DFT results

[TASK] Cd5NiO6 in P31m: density of states within about 0.4 eV of the Fermi energy = 0.212 states/eV per atom, DOS spin polarization near EF = -86.79 %, maximum atom-resolved spin moment = 1.744 μB
[HSE] MnAu14Sn in P4/mmm: density of states within about 0.4 eV of the Fermi energy = 0.277 states/eV per atom, DOS spin polarization near EF = -0.08 %, maximum atom-resolved spin moment = 4.626 μB